HSE06+D3(BJ) run on Ge2AsPSe2 (P-1) finished: enthalpy of mixing ΔH_mix from the C2/m end members GeAsSe and GePSe = 4.433 meV/atom